r²SCAN+rVV10 gives the reaction [C2H5S]* + Ru(tmm)(CO)3 → [C2H5S]Ru(tmm)(CO)2* + CO (Ru(tmm)(CO)3 = tricarbonyl(trimethylenemethane)ruthenium) at a full inhibitor layer of diethyl sulfide (bound by Et2S → C2H5S* + C2H5*; 2.5 per nm²) on clean (0001) facet of Ru (1.57 nm² supercell) (remark: an unconfirmed saddle) a transition-state Bader charge of the reacting S atom of -0.32 e, a transition-state Bader charge of the reacting Ru atom of 0.84 e and a transition-state Bader charge of the reacting C atom of 0.61 e.

r²SCAN+rVV10 gives the reaction C2H5S* + H2O → EtSH + OH* at a full inhibitor layer of ethanethiol (bound by EtSH + OH* → C2H5S* + H2O; 3.3 per nm²) on amorphous HfO2 with 6.7 OH per nm² (1.19 nm² cell) (remark: one patch of a glass that a learned potential made; the reference surface relaxed to a lower form; the saddle may be that of another motion) a transition-state Bader charge of the reacting S atom of -0.61 e, a transition-state Bader charge of the reacting O atom of -1.29 e and a transition-state Bader charge of the reacting H atom of 0.55 e.